Task: estimate the LAK on r²SCAN geometries result for an O atom (bonded to 2 In and 2 Zn; 3.38 Å from the defect) at interstitial H (charge -1; as H on metal; nearest metals Zn at 1.7 Å, Zn at 1.8 Å, Ga at 3.3 Å, In at 3.5 Å and In at 3.6 Å) in low-density a-InGaZnO4 (ρ = 5.24 g/cm³) (remark: such values missed their lab check; a learned potential made the glass; usually not the lowest form at this charge; includes a lasting rearrangement of the glass).
Answer: quadrupole coupling C_Q of ¹⁷O 4.01 MHz